First-principles data

H/O/TiN(111) with a full O layer on the next-layer N sites and an H:O ratio of 1:3, H sitting on O, reaction O-H* + HfCl4 → O-HfCl3* + HCl at a full inhibitor layer of trimethoxy(propyl)silane (bound by Si(nPr)(OMe)3 + H* → SiC5H13O2* + CH4O; 1.8 per nm²), less one molecule per cell,, slab cell with a surface area of 1.62 nm² by r²SCAN+rVV10 → Bader partial charge on the reacting H atom in the transition-state structure 0.42 e, Bader partial charge on the reacting Hf atom in the transition-state structure 2.54 e, Bader partial charge on the reacting Cl atom in the transition-state structure -0.42 e
amorphous HfO2 surface with an OH density of 6.7 nm⁻², reaction O-H* + Hf(MeCp)2Me(OMe) → O-Hf(MeCp)2Me* + MeOH (Hf(MeCp)2Me(OMe) = methoxo(methyl)bis(methylcyclopentadienyl)hafnium) at a full inhibitor layer of acetylacetone (enol) (bound by Hacac + OH* → C5H7O2* + H2O; 3.3 per nm²), slab cell with a surface area of 1.19 nm² by r²SCAN+rVV10 (remark: a spectator ligand has slipped on or left its metal; a surface atom is drawn up, over an unknown barrier; an unconfirmed saddle; one patch of a glass that a learned potential made) → Bader partial charge on the reacting H atom in the transition-state structure 0.62 e, Bader partial charge on the reacting Hf atom in the transition-state structure 2.33 e
amorphous TiO2 surface with an OH density of 4.1 nm⁻², reaction O-H* + Ru(EtCp)2 → O-Ru(EtCp)* + EtCpH (Ru(EtCp)2 = bis(ethylcyclopentadienyl)ruthenium) at a full inhibitor layer of 3-hexyne (bound by hexyne + H* → C6H11*; 2.7 per nm²), less one molecule per cell,, slab cell with a surface area of 1.46 nm² by r²SCAN+rVV10 (remark: an unconfirmed saddle; one patch of a glass that a learned potential made) → Bader partial charge on the reacting H atom in the transition-state structure 0.46 e, Bader partial charge on the reacting Ru atom in the transition-state structure 0.79 e, Bader partial charge on the reacting C atom in the transition-state structure -0.21 e
OH-terminated α-Al2O3(0001) with a bridging-OH coverage of 15.3 per nm², reaction O-H* + W(NtBu)2(NMe2)2 → O-W(NtBu)2(NMe2)* + HNMe2 (first ligand exchange), lateral cell area of 1.37 nm² by r²SCAN+rVV10 → q_Bader of the reacting H atom at the TS 0.58 e, q_Bader of the reacting W atom at the TS 2.55 e, q_Bader of the reacting N atom at the TS -1.17 e
amorphous SiO2 surface with an OH density of 4.1 nm⁻², reaction O-H* + AlMe3 → O-AlMe2* + CH4 (AlMe3 = trimethylaluminium) at a full inhibitor layer of (dimethylamino)trimethylsilane (bound by SiMe3(NMe2) + H* → SiC3H9* + C2H7N; 2.8 per nm²), less one molecule per cell,, slab cell with a surface area of 1.45 nm² by r²SCAN+rVV10 (remark: one patch of a glass that a learned potential made; the slab has a lower form) → Bader partial charge on the reacting H atom in the transition-state structure 0.56 e, Bader partial charge on the reacting Al atom in the transition-state structure 2.42 e, Bader partial charge on the reacting C atom in the transition-state structure -0.67 e
amorphous Si2N2O with surface coverages of 1.7 nm⁻² for NH2, 3.4 nm⁻² for OH and 3.4 nm⁻² for NH, reaction N-H* + MoCl5 → N-MoCl4* + HCl at a full inhibitor layer of (dimethylamino)trimethylsilane (bound by SiMe3(NMe2) + H* → SiC3H9* + C2H7N; 2.5 per nm²), slab cell with a surface area of 1.18 nm² by r²SCAN+rVV10 (remark: one patch of a glass that a learned potential made; the slab has a lower form) → Bader partial charge on the reacting H atom in the transition-state structure 0.50 e, Bader partial charge on the reacting Mo atom in the transition-state structure 2.17 e, Bader partial charge on the reacting Cl atom in the transition-state structure -0.50 e
beta-Si3N4 (0001) surface, 6.0 NH2/nm² + 6.0 NH/nm², reaction N-H* + MoF6 → N-MoF5* + HF (first ligand exchange), lateral cell area of 1.50 nm² by r²SCAN+rVV10 → q_Bader of the reacting H atom at the TS 0.62 e, q_Bader of the reacting Mo atom at the TS 3.04 e, q_Bader of the reacting F atom at the TS -0.72 e
hydroxyl-terminated β-Ga2O3(010), 5.8 terminal OH and 5.8 bridging OH per nm², reaction O-H* + SnMe(NMe2)3 → O-SnMe(NMe2)2* + HNMe2 (first ligand exchange), lateral cell area of 1.37 nm² by r²SCAN+rVV10 → q_Bader of the reacting H atom at the TS 0.60 e, q_Bader of the reacting Sn atom at the TS 2.16 e, q_Bader of the reacting N atom at the TS -1.15 e